DFT results

| Compound | Space group | System | Functional | Result | observed |
|---|---|---|---|---|---|
| Ca(OH)Cl | P63mc | (10-10) surface | r2SCAN+rVV10 | E_vac − E_VBM 6.93 eV | - |
| beta-calcium tetraborate | - | - | hybrid DFT (HSE06) | formation energy -2.70 eV atom⁻¹ | CaB4O7 (P21/c): formation enthalpy -3360.3 kJ/mol (single crystal, 298 K) |
| OsSbTe(010) slab | P2₁/c, #14 | - | r2SCAN+rVV10 | surface energy 1.45 J/m2 | - |
| CaZrGeO₅ | P1̄, #2 | - | an optimally tuned hybrid (PBE-based, with a spin-orbit correction) | calculated difference between the minimum direct gap and the fundamental gap with the optimally tuned hybrid functional 0.00 eV | - |
| Ca₂LaRuO₆(113̄) slab | Pc, #7 | - | DFT (r2SCAN) | surface energy 1.21 J/m2 | - |
| WMn₂B₄ | Immm, #71 | - | DFT (r2SCAN) | magnetization M 0.60 μB/atom | - |
| Gd2RuPt | P4/mmm | U: 5, valence: 3 | r2SCAN+U, with Gd³⁺ and U = 5 eV | r2SCAN+U energy of the highest occupied 4f state -7.4 eV; lowest-lying empty 4f level position calculated with r2SCAN + Hubbard U 4.3 eV | - |
| Li₂SnSeS₂ | Cmc2₁, #36 | - | r2SCAN's bands fitted to HSE06's (with spin-orbit coupling) | bandgap of the input band structure (HSE06 with SOC) 3.16 eV | - |